{"compound": "BeCdS₂", "space_group": "No. 122", "method": "r2SCAN+rVV10", "elastic shear modulus [GPa]": 35, "Young modulus [GPa]": 91}
{"compound": "Mn₃Ca₂O₈", "space_group": "No. 12", "method": "r²SCAN", "computed min. direct gap [eV]": 2.18}
{"compound": "Sc₂S₃", "space_group": "No. 12", "method": "r²SCAN", "elastic shear modulus [GPa]": 43, "Young modulus [GPa]": 105}
{"compound": "B6P", "space_group": "R-3m", "method": "r²SCAN", "V/N [Å³ per atom]": 8.7}
{"compound": "TiHfP", "space_group": "No. 62", "method": "r²SCAN", "remark": "the magnetic order is undecided", "magnetic moment per atom [μB per atom]": 0.07}
{"compound": "AsSe2", "space_group": "P21", "method": "r2SCAN+rVV10", "elastic shear modulus [GPa]": 11, "Young modulus [GPa]": 28}
{"compound": "Ta2CoB2", "space_group": "Immm", "system": "(013) surface", "method": "r²SCAN", "electron work function [eV]": 4.60}
{"compound": "CoV₅", "space_group": "No. 65", "method": "r²SCAN", "magnetic moment per atom [μB per atom]": 0.04}
{"compound": "AlNiY₃Se₇", "space_group": "No. 173", "method": "r²SCAN", "bulk elastic modulus [GPa]": 57}
{"compound": "L10 FePd", "space_group": "P4/mmm", "system": "(201) surface", "method": "r²SCAN", "E_surf [J/m^2]": 1.92}
{"compound": "Rh₂ZnO₄", "space_group": "No. 227", "method": "HSE06", "computed min. direct gap [eV]": 2.92, "computed band-gap energy (incl. SOC) [eV]": 2.94, "lab value": "band gap = 2.1 eV (normal spinel, approximate value, ligand-field gap), band gap = 2.1 eV (normal spinel, approximate; ligand-field gap)"}
{"compound": "Sn₂Hg₃Ag₄Se₉", "space_group": "No. 1", "method": "HSE06", "computed min. direct gap [eV]": 1.00}
{"compound": "Sn₂ZrO₆", "space_group": "No. 162", "method": "HSE06", "computed min. direct gap [eV]": 5.02}
{"compound": "HfO₂", "space_group": "No. 137", "system": "(1 0 2) surface plane", "method": "r2SCAN+rVV10", "E_surf [J/m^2]": 1.78}
{"compound": "Ni₂MgO₄", "space_group": "No. 141", "method": "HSE06", "V/N [Å³ per atom]": 9.8}
{"compound": "Mn₁₀Li₉O₂₀", "space_group": "No. 1", "method": "r2SCAN+U", "crystallographic density Dx [g cm⁻³]": 4.22, "E_hull (compound itself excluded from the hull) [meV per atom]": 52}